| crystal | symmetry | system | functional | remark | substitution energy [eV] |
|---|---|---|---|---|---|
| CaMgSc4O8 | R3m | Ag substituting for Ca, 1 in 4 | SevenNet-0+D3(BJ) (machine-learned potential) | doubtful | 6.26 |
| ScPt2Zn3 | P6/mmm | Hf_Sc, 1 in 6 | r²SCAN | - | 0.53 |